DFT results

* rock-salt ZrN(001) surface [Fm$\bar{3}$m], 15.9 Å thick: PBEsol E$_{vac}$ − E$_{F}$ 2.37 eV; vs measured: ZrN (Fm-3m): work function 3.9 eV
* TaAs, (100)-oriented slab, ca. 9 Å thick, outermost arsenic exchanged for germanium: HSEsol (remark: doubtful: this k-mesh is coarse for a metal) E$_{vac}$ − E$_{F}$ 4.75 eV
* 1T-Nb$_{2}$CS$_{2}$, 2D form, 3-layer slab: LDA E$_{vac}$ − E$_{F}$ 5.83 eV
* L12 Pt$_{3}$Mn(111) surface, 11.2 Å thick: r2SCAN+rVV10 E$_{vac}$ − E$_{F}$ 5.24 eV
* AsI3, Cd substituting for As in a sheet, 1 in 8: LDA E$_{vac}$ − E$_{F}$ 6.33 eV
* Pt [Fm-3m], (001) surface, 15.9 Å film: r2SCAN E$_{vac}$ − E$_{F}$ 5.76 eV; vs measured: Pt (fcc (A1), Fm-3m): work function 5.3 eV (thermionic)
* WC-type VN(11$\bar{2}$0) surface, 8.2 Å thick: PBE E$_{vac}$ − E$_{F}$ 4.08 eV; vs measured: VN (Fm-3m): work function 3.56 eV
* Fe$_{3}$Mn$_{2}$(100) surface [C2/m], 10.4 Å thick: PBEsol (remark: doubtful) E$_{vac}$ − E$_{F}$ 4.57 eV
* HfZrTiN3 [Imm2], (010) surface, 6.7 Å film: PBE E$_{vac}$ − E$_{F}$ 2.37 eV
* MoP$_{2}$(100) surface [C2/m], 7.4 Å thick: PBEsol E$_{vac}$ − E$_{F}$ 4.71 eV
* orthorhombic Cu$_{2}$GeSe$_{3}$(010) surface, 11.9 Å thick: r2SCAN (remark: doubtful) E$_{vac}$ − E$_{F}$ 4.89 eV
* Ti$_{3}$Te$_{4}$(001) surface [C2/m], 6.2 Å thick: PBE E$_{vac}$ − E$_{F}$ 4.74 eV